DFT results

| Crystal | Symmetry | Functional | Result | expt. |
|---|---|---|---|---|
| W3Co3C | Fd-3m | DFT (r2SCAN) | 5d-projected local density of states at the Fermi level per eV per tungsten atom 0.68; 3d-projected local density of states at the Fermi level per eV per cobalt atom 0.91; 2p-projected local density of states at the Fermi level per eV per carbon atom 0.18 | - |
| K2CdFeCl6 | P-1 | r2SCAN+U+rVV10 shifted to the HSE06 gap | direct absorption edge (α = 1 μm⁻¹) 4.42 eV; calculated offset of the absorption onset above the band gap 1.02 eV; direct absorption edge (α = 10 μm⁻¹) 4.95 eV; α_dir(589 nm) 0.00 per μm; ideal PCE at 0.5 μm absorber thickness (direct transitions only) 0.1 % | - |
| Hf3TiSi4 | Pm | DFT (r2SCAN) | N(EF) including spin-orbit coupling 0.20 per eV per atom; SOC-corrected cohesive energy 5.99 eV per atom | - |
| V12O29 | P-1 | r2SCAN+U | B/G ratio 1.83; longitudinal sound velocity 6.13 km/s; transverse sound velocity 3.45 km/s; average sound velocity 3.84 km/s; θD 496 K; κL,min 1.4 W m-1 K-1 | - |
| YZrGe | P4/nmm | DFT (r2SCAN) | real relative permittivity (n² − k²) at 633 nm 8.9; Im(ε) at 633 nm 16 | - |
| CsC6 | P6_3/mmc | DFT (r2SCAN) | principal EFG component Vzz at the Cs site -19.7 ×10²¹ V/m²; quadrupole asymmetry parameter for cesium 0.00; modulus of the cesium nuclear quadrupole coupling e²Qq/h 1.63 MHz; highest zero-field quadrupole resonance frequency of the Cs nuclei 0.350 MHz; principal EFG component Vzz at the C site 1.40 ×10²¹ V/m²; quadrupole asymmetry parameter for carbon 0.00 | - |
| Mn2ScTaO6 | P21/c | hybrid DFT (HSE06) | calculated smallest direct gap 4.43 eV; calculated energy gap including spin-orbit interaction 4.22 eV | - |
| Y2Ti2Co15 | R-3m | DFT (r2SCAN) | shortest Co–Co bond length 2.40 Å; nearest-neighbour Ti–Co distance 2.53 Å; nearest-neighbour Y–Co distance 2.88 Å | - |
| YAlS3 | R-3 | DFT (r2SCAN) | bulk modulus B0 88 GPa | - |
| ScIrPtZn | Pmmm | DFT (r2SCAN) | plasma frequency ωp 4.10 eV; RMS Fermi velocity 7.46 ×10⁵ m/s; ρ0λ product 23.1 ×10⁻¹⁶ Ω m²; minimum plasma frequency 3.87 eV; Drude plasma energy (maximum over directions) 4.30 eV; figure of merit ρλ along the optimal transport axis 20.9 ×10⁻¹⁶ Ω m² | - |
| HfFePt2 | I4/mmm | DFT (r2SCAN) | 5d-projected local density of states at the Fermi level per eV per hafnium atom 0.52; 3d-projected local density of states at the Fermi level per eV per iron atom 0.64; 5d-projected local density of states at the Fermi level per eV per platinum atom 0.12 | - |
| Nb2NiSe4S2 | C2/m | r2SCAN+rVV10 | S 3p-band center vs. EF (occupied states) -3.54 eV | - |
| Mg2VWO6 | P1 | r2SCAN+U | average spin moment per V atom including induced moments 2 Bohr magnetons; average spin moment per W atom including induced moments 1 Bohr magnetons | - |
| Cs2TlVF6 | R-3m | r2SCAN+U | abs(m_spin) on V (SOC) 1.54 Bohr magnetons; net spin moment with SOC 2.00 μB per formula unit | - |
| YRhSn | Pnma | DFT (r2SCAN) | bare Drude plasma energy 2.95 eV; smallest principal Drude plasma energy ħω_p 2.51 eV; lowest bulk plasmon energy 14.58 eV; percentage of solar radiation absorbed by an opaque slab 50 %; fraction of daylight transmitted by a 10-nm-thick film 30 %; spectral width of the hyperbolic regime 0.00 eV | - |
| TlMnFeCl5 | P-1 | hybrid DFT (HSE06) | calculated smallest direct gap 3.48 eV; calculated energy gap including spin-orbit interaction 3.47 eV | - |
| La4GeSbS2 | P2/m | r2SCAN+rVV10 | bare Drude plasma energy 3.13 eV; smallest principal Drude plasma energy ħω_p 3.06 eV; lowest bulk plasmon energy 11.44 eV; percentage of solar radiation absorbed by an opaque slab 66 %; fraction of daylight transmitted by a 10-nm-thick film 50 %; spectral width of the hyperbolic regime 0.00 eV | - |
| Y4Co4Ga | C2/m | DFT (r2SCAN) | density of states at the Fermi level 0.60 per eV per atom | - |
| NaLi2Rh3O6 | C2/m | DFT (r2SCAN) | electron effective mass mn* (density of states) 3.2 m_0; 300 K effective density of conduction-band states NC 1.4e+20 cm⁻³; spacing of the two lowest CBs 0.15 eV; hole mass 6.2 m_0; hole DOS effective mass 13 m_0; effective density of states in the valence band at 300 K 1.1e+21 cm⁻³ | - |
| MgIrGa4 | Pmma | DFT (r2SCAN) | bare Drude plasma energy 4.10 eV; smallest principal Drude plasma energy ħω_p 3.51 eV; lowest bulk plasmon energy 15.18 eV; percentage of solar radiation absorbed by an opaque slab 43 %; fraction of daylight transmitted by a 10-nm-thick film 13 %; spectral width of the hyperbolic regime 0.00 eV | - |
| Zr4Pd3Au | Pm | DFT (r2SCAN) | bulk modulus B0 144 GPa | - |
| Ni2PtSi | Fmmm | DFT (r2SCAN) | interband contribution to ε2 at 0.5 eV 53; interband contribution to ε2 at 0.75 eV 41; interband contribution to ε2 at 1 eV 47; interband contribution to ε2 at 1.25 eV 45; interband contribution to ε2 at 1.5 eV 43; interband contribution to ε2 at 2 eV 28 | - |
| In2Se (indium(I) selenide) | Cmcm | r2SCAN+rVV10 | reflectance trough wavelength 450 nm; reflectivity at the bottom of the spectral dip 52 % | - |
| Sc2RuGe2 | P4/mbm | DFT (r2SCAN) | plasma frequency ωp 3.25 eV; RMS Fermi velocity 4.17 ×10⁵ m/s; ρ0λ product 20.1 ×10⁻¹⁶ Ω m²; minimum plasma frequency 2.25 eV; Drude plasma energy (maximum over directions) 4.65 eV; figure of merit ρλ along the optimal transport axis 10.6 ×10⁻¹⁶ Ω m² | - |
| CdP2 (cadmium diphosphide) | I4_122 | r2SCAN + spin-orbit coupling | r²SCAN energy gap with spin-orbit interaction 0.98 eV | CdP2 (phase not stated): band gap = 2.02 eV |
| C6H15BaO13P3 | P-1 | hybrid DFT (HSE06) | calculated smallest direct gap 4.79 eV; calculated energy gap including spin-orbit interaction 4.79 eV | - |
| NaLaCo4P4 | P4/mmm | DFT (r2SCAN) | modulus of the lanthanum nuclear quadrupole coupling e²Qq/h 21.4 MHz; highest zero-field quadrupole resonance frequency of the La nuclei 4.58 MHz; principal EFG component Vzz at the Co site -1.64 ×10²¹ V/m²; quadrupole asymmetry parameter for cobalt 0.47; modulus of the cobalt nuclear quadrupole coupling e²Qq/h 16.6 MHz; highest zero-field quadrupole resonance frequency of the Co nuclei 3.48 MHz | - |
| Zr2IrSi2 | C2/m | DFT (r2SCAN) | interband contribution to ε2 at 0.5 eV 47; interband contribution to ε2 at 0.75 eV 27; interband contribution to ε2 at 1 eV 23; interband contribution to ε2 at 1.25 eV 22; interband contribution to ε2 at 1.5 eV 21; interband contribution to ε2 at 2 eV 21 | - |
| CuCrTe4 | C2/m | r2SCAN+rVV10 | modulus of the chromium nuclear quadrupole coupling e²Qq/h 5.18 MHz; highest zero-field quadrupole resonance frequency of the Cr nuclei 2.60 MHz | - |
| PtCu2Zn | I-4m2 | DFT (r2SCAN) | elastic shear modulus 57.0 GPa; tensile modulus 155 GPa; Poisson's ratio 0.36; crystallographic density Dx 12.4 g/cm^3; incompressibility K 178 GPa; elastic anisotropy index Aᵁ 0.97 | - |
| BaCu2GeSeS3 | P1 | DFT (r2SCAN) | effective mass of electrons 0.46 m_0 | - |
| GdCuSi2 | Cmcm | DFT (r2SCAN) | average Gd Bader charge 1.50 e; average Cu Bader charge -0.30 e; average Si Bader charge -0.60 e | - |